## TaCl5 adsorbed on a freestanding graphene sheet, adsorbed without dissociation, 0.77/nm²
r²SCAN+rVV10 results
shortest nonbonded Ta···C distance between adsorbate Ta and surface C: 3.91 Å
largest change in d(Ta–Cl) from the free to the adsorbed molecule: -0.088 Å

## TaCl5 on Si(111) terminated by one CH3 group per surface Si atom, adsorbed without dissociation, 0.87/nm²
r²SCAN+rVV10 results
remark: the gap nearly closes, so it's sensitive to the cell and method
shortest nonbonded Ta···C distance between adsorbate Ta and surface C: 3.65 Å
largest change in d(Ta–Cl) from the free to the adsorbed molecule: 0.041 Å